Computed values

TaRh2Ir in P4/mmm, tetragonal by r²SCAN -> λ at the reflectance dip 740 nm, reflectance at the local minimum of the reflection spectrum 52 %
MnFeSi in P3m1, trigonal by r²SCAN -> ρλ along the worst axis 55.7 ×10⁻¹⁶ Ω m², current spin polarization 100 %
ordered Na0.75Li0.25Br in Cmmm, orthorhombic by r²SCAN+rVV10 -> electric field gradient (EFG) V_zz at lithium nuclei 0.008 ×10²¹ V/m², EFG asymmetry parameter η at the Li site 0.34, Li NQCC (absolute value) 0.0079 MHz, frequency of the uppermost Li NQR line 0.004 MHz
Cu2Sb3 in R-3c by r²SCAN -> Cu 3d electron count per atom (filled states) 9.7, band center ε_3d − E_F of occupied Cu states -3.75 eV, Sb 5s electron count per atom (filled states) 1.8, band center ε_5s − E_F of occupied Sb states -9.29 eV, Sb 5p electron count per atom (filled states) 3.4, band center ε_5p − E_F of occupied Sb states -3.32 eV
Sc4CoAs in Pnma, orthorhombic by r²SCAN -> Sc-3d N(E_F) per eV per Sc atom 0.49, Co-3d N(E_F) per eV per Co atom 0.28, As-4s N(E_F) per eV per As atom 0.004, As-4p N(E_F) per eV per As atom 0.028
alpha-lead orthovanadate by r²SCAN -> modulus of rigidity (G) 22.1 GPa, modulus of elasticity 55.5 GPa, negative ratio of transverse to axial strain 0.26, ρ 7.11 g/cm^3, bulk modulus of elasticity 36.4 GPa, universal anisotropy index A^U 1.0
Sr5Pd2Ga in I4/mcm, tetragonal by r²SCAN -> Pd 4d electron count per atom (filled states) 9.7, band center ε_4d − E_F of occupied Pd states -2.76 eV, Ga 4s electron count per atom (filled states) 1.7, band center ε_4s − E_F of occupied Ga states -5.54 eV, Ga 4p electron count per atom (filled states) 3.4, band center ε_4p − E_F of occupied Ga states -0.81 eV
CuRuTaO6 in P42nm, tetragonal by r²SCAN -> electron DOS effective mass 11 m_0, effective DOS N_c (T = 300 K) 9.8e+20 cm^-3, energy difference from the first conduction band to the next with the same spin 0.00 eV, hole eff. mass 1.5 m_0, m_dh* 3.7 m_0, effective density of states in the valence band at room temperature 1.8e+20 cm^-3